Simulation summary

Formula, Symmetry, Functional, Result
RbKPdS2, "Imm2, no. 44", r2SCAN+rVV10, energy separation between the two highest valence bands 0.46 eV
Gd3ScO, "Pm-3m, no. 221", DFT-r2SCAN, volume per atom 23.8 Å^3/atom
TaNbCTe2, "P3m1, no. 156", r2SCAN+rVV10, interband contribution to ε_2 at 0.5 eV 40; interband contribution to ε_2 at 0.75 eV 30; interband contribution to ε_2 at 1 eV 22; interband contribution to ε_2 at 1.25 eV 17; interband contribution to ε_2 at 1.5 eV 22; interband contribution to ε_2 at 2 eV 9.6
nickel hydrogencyanamide, "Pnnm, no. 58", DFT-r2SCAN, minimum nitrogen–hydrogen bond distance d_min 1.02 Å; minimum carbon–nitrogen bond distance d_min 1.17 Å; minimum nickel–nitrogen bond distance d_min 2.01 Å
Ba2ScPuO6, "Fm-3m, no. 225", r2SCAN+U, mean Bader atomic volume of barium 23.1 Å^3; mean Bader atomic volume of scandium 8.3 Å^3; mean Bader atomic volume of plutonium 14.0 Å^3; mean Bader atomic volume of oxygen 14.0 Å^3
Co2NiZnC, P4/mmm, DFT-r2SCAN, mean Bader atomic volume of cobalt 10.7 Å^3; mean Bader atomic volume of nickel 10.8 Å^3; mean Bader atomic volume of zinc 12.1 Å^3; mean Bader atomic volume of carbon 8.0 Å^3
Sr7Mn4O12, "P21/c, no. 14", r2SCAN+U, theoretical band-gap energy 2.19 eV
NaLiRuF6, C2/c, DFT-r2SCAN, Li quadrupolar coupling magnitude 0.051 MHz; position of the highest-frequency peak in the lithium NQR spectrum 0.026 MHz; V_zz(Ru) 22.8 ×10²¹ V/m²; Ru-site field-gradient asymmetry parameter 0.36; Ru quadrupolar coupling magnitude 253 MHz; position of the highest-frequency peak in the ruthenium NQR spectrum 74.1 MHz